formula, space group, system, functional, remark, result
Y2RuNi, P4/mmm, "La_Y, on 1 of 16 sublattice sites", HSE06, -, substitution energy E_sub 0.59 eV
Y3Cu2Al, P4/mmm, -, OFR2, doubtful: it includes the strain energy of another functional's geometry, ΔE_f -0.30 eV/atom
LaLu3Cr4C2Si4, Amm2, -, PET-OMat-S (machine-learned potential), -, ΔE_f -0.50 eV/atom
Mg5Ag4Cu, P4/mmm, "In_Ag (8-fold site), on 1 of 16 sublattice sites", AM05, doubtful: it includes the strain energy of another functional's geometry, substitution energy E_sub 0.40 eV
TaTe4I, P-1, -, r²SCANh, -, calculated band gap 0.71 eV
VSnS2Se2, Pm, "P substituting for Se (site 1 of 4), 25% P", PBEsol+SOC, -, mean density of states in a window of roughly ±0.4 eV centred on E_F 0.520 states/eV per atom; total magnetic moment per cell 2.797 Bohr magnetons; max. atomic spin moment m_s 1.581 Bohr magnetons; maximum absolute local orbital moment 0.028 Bohr magnetons
LaLu2AlO6 (110), Pmn2_1, thickness t = 9.3 Å, r²SCAN+D3(BJ), -, electron affinity (EA) 1.45 eV
Hf2Pd3In, P-3m1, -, r2SCAN, -, mean density of states in a window of roughly ±0.4 eV centred on E_F 0.572 states/eV per atom
TlBC4N4 (thallium tetracyanoborate), C2/c, "P_C, on 1 of 16 sublattice sites", PET-OMat-S (machine-learned potential), -, substitution energy E_sub 1.57 eV
L12 AgCu3 (111), Pm-3m, thickness t = 4.3 Å, HSE06, doubtful, E_vac − E_F 4.68 eV
HfTiNi2Cu2In2, P-4m2, -, r2SCAN, -, length of lattice vector a 4.387 Å; lattice parameter c 6.216 Å
Ir3Pt, P4/mmm, -, r2SCAN, -, mean density of states in a window of roughly ±0.4 eV centred on E_F 1.017 states/eV per atom